DFT results

We ran DFT-r2SCAN on Ta6Au5C4 [P-3m1, #164] and found that its formation energy is -0.45 eV/atom. When NbWO5 [P2/m] is calculated with r2SCAN+U, the formation energy is -2.52 eV/atom. When Na2LiBa4AgTe4F4 [P-4m2, #115] is calculated with r2SCAN+rVV10, the formation energy is -2.38 eV/atom. When HfZr2O6 [P2_1/c, #14] is calculated with DFT-r2SCAN, the formation energy is -3.76 eV/atom. We ran DFT-r2SCAN on GeSi6N4 [P21] and found that its formation energy is -0.66 eV/atom. When CdBe2S3 [Cmc2_1, #36] is calculated with DFT-HSE06, the formation energy is -1.02 eV/atom. When Cs16Ag7Bi8InBr48 [I4/m, #87] is calculated with HSEsol, the formation energy is -1.25 eV/atom. When CaSn3Te4 [I4_132, #214] is calculated with DFT-r2SCAN, the formation energy is -0.66 eV/atom. When Sr16Zr7TeO32 [P1] is calculated with r2SCAN0, the formation energy is -3.26 eV/atom. We ran r2SCAN+rVV10 on cubic pyrochlore Cd2Re2O7 and found that its formation energy is -1.59 eV/atom. When Pt2ZnAl [I4/mmm] is calculated with DFT-r2SCAN, the formation energy is -0.85 eV/atom. When Ni4ZnGa3Pb [P4/nmm, #129] is calculated with DFT-PBEsol, the formation energy is -0.29 eV/atom.